{"formula": "ordered GeS₀.₅Te₀.₅", "sg": "Pmc2₁, orthorhombic", "xc": "rVV10", "volume per atom [Å³ per atom]": 26.4}
{"formula": "Y2Ag2TeS3", "sg": "Cm", "xc": "PET-OMat-S (machine-learned potential)", "volume per atom [Å³ per atom]": 23.8}